With r2SCAN on HSE06 geometries, we obtain for the point defect F<sub>N</sub> in GaN (charge +1, spin 1/2, about Cs symmetry, nucleus: Ga with 3 N at 1.90 to 1.91 Å and 1 F at 2.07 Å, 3.44 Å from the atom with the most spin, mean of 2 alike) (remark: this charge is never the stable one) an e²qQ/h for ⁶⁹Ga of 74.5 MHz and a spin density integrated over the atom's Voronoi cell of 0.033 electrons.